When a Nb dopant on a Zr site (Nb_Zr) in monoclinic Br2Se2Zr (C2/m) (1 in 10) is calculated with r2SCAN+rVV10, the total spin moment ms of the cell is 1 μ_B and the largest on-site spin moment is 0.656 μ_B.